Calculated properties

Q: What does PBEsol on HSE06 geometries give for the Ge-Si pair (Ge_{Si}–Si_{i}) in c-Si (charge +1, spin 1/2, about Cs symmetry, nucleus: Si with 6 Si at 2.41 to 2.53 Å, part of the defect and with the most spin) (remark: this charge is never the stable one)?
A: The net spin within the atom's Voronoi cell is 0.170 electrons.

Q: What does r²SCAN on HSE06 geometries give for the Ti-vacancy pair (Ti_{Si}–Vac_{Si}) in 4H-SiC (4H polytype, charge -2, spin 1, on the hexagonal site of Si and the quasi-cubic site of Si, about Cs symmetry, nucleus: Ti with 4 C at 1.85 to 2.10 Å, part of the defect, 4.4 Å from the atom with the most spin)?
A: The net spin within the atom's Voronoi cell is -0.005 electrons.

Task: estimate the HSE result for C at the N position in beta-Si3N4 (charge 0, spin 1/2, on the N site with 3 Si at a mean 1.73 Å, about C3h symmetry, nucleus: Si with 4 N at 1.73 to 1.74 Å, 3.38 Å from the atom with the most spin, mean of 6 alike).
Answer: net spin within the atom's Voronoi cell 0.000 electrons

Q: What does PBEsol on HSE06 geometries give for Ga at the Si position in low quartz (SiO2) (charge 0, spin 1/2, about C1 symmetry, nucleus: Si with 4 O at 1.59 to 1.69 Å, 1.69 Å from the atom with the most spin) (remark: HSE06, which gave the structure, may spread the hole too far)?
A: The net spin within the atom's Voronoi cell is -0.007 electrons.

Q: What does PBEsol on HSE06 geometries give for Al at the Hf position in orthorhombic HfO2 (Pca21, no. 29) (charge +1, spin 1, about C1 symmetry, nucleus: Hf with 7 O at 2.08 to 2.22 Å, 2.16 Å from the atom with the most spin) (remark: a lower, rearranged state exists; the electron may be partly the host's own)?
A: The net spin within the atom's Voronoi cell is -0.011 electrons.